compound & system & functional & remark & energy change of the surface reaction, each species adsorbed on its own [eV] \\
\hline
reaction dmpd* + O* → CH3C(CH2)CC(CH2)CH3* + OH* on Ru(10-11) & dmpd: 2,4-dimethylpentadienyl & optB88-vdW//rev-vdW-DF2 & not checked against measurements & 0.16 \\